Simulation summary

| formula | space group | case | theory | calculated band gap E$_{g}$ [eV] |
|---|---|---|---|---|
| ordered Ba$_{0.25}$Sr$_{0.75}$O$_{2}$ | Pmm2 | +1.12% shear strain between [001] and [100] | LDA | 2.17 |